At the LAK level, CrZnAl₂ [I4̄m2] (using the WZnAl₂ cell parameters) shows a net magnetic moment μ of 0.65 Bohr magnetons per atom.

At the mBEEF level, AgMnCdAlO₄ [I4̄] shows a net magnetic moment μ of 0.62 Bohr magnetons per atom.

According to v2-sregTM, V₂Co₃Al [P4/mmm] has a net magnetic moment μ of 0.69 Bohr magnetons per atom.

Experimentally, CoMnO3 (ilmenite, R-3) has a saturation moment per atom of 0.144 μB (extrapolated to 0 K and infinite field). According to r2SCAN, CoMnO₃ [R3] has a net magnetic moment μ of 0.60 Bohr magnetons per atom.

According to PBEsol, Co4N [Pm-3m] (+2.4% biaxial strain in the (001) plane, other dimensions held) has a net magnetic moment μ of 1.26 Bohr magnetons per atom.

According to r2SCAN+rVV10, Zr₃TiPb₂O₄ [Amm2] has a net magnetic moment μ of 0.17 Bohr magnetons per atom.

At the optB86b-vdW level, CoPd7 [I4/mmm] shows a net magnetic moment μ of 0.54 Bohr magnetons per atom.

When Fe0.75Rh0.25 (alloy) is measured, the saturation moment per atom is 2.39 μB (0 K). According to r2SCAN, Fe₃Rh [Pm3̄m] (remark: not the ground state) has a net magnetic moment μ of 2.49 Bohr magnetons per atom.

According to r2SCAN, TbRu₂B₂ [I4/mmm] has a net magnetic moment μ of 1.23 Bohr magnetons per atom.

According to r2SCAN, CrFe₂ScN [P4/mmm] (using the MoFe₂ScN cell parameters) has a net magnetic moment μ of 0.47 Bohr magnetons per atom.

At the r2SCAN level, FeIr₄ [I4/m] (remark: not the ground state) shows a net magnetic moment μ of 0.73 Bohr magnetons per atom.

At the HSEsol level, GdIr₂Si₂ [I4/mmm] (-2% (001) biaxial strain) shows a net magnetic moment μ of 0.00 Bohr magnetons per atom.

According to r2SCAN+SOC, Pt₃VSe₂Te₆ [P3m1] has a net magnetic moment μ of 0.12 Bohr magnetons per atom.

According to LDA, TaRhNiMn [I4̄m2] has a net magnetic moment μ of 0.00 Bohr magnetons per atom.

At the TM level, SrGdO4 [Cm] (on the lattice of SrLaO4) (remark: doubtful: the cells may be in different spin or electronic states, so their differences needn't come from the stated change) shows a net magnetic moment μ of 1.00 Bohr magnetons per atom.

At the SCAN+rVV10 level, AuCoP [F4̄3m] shows a net magnetic moment μ of 0.50 Bohr magnetons per atom.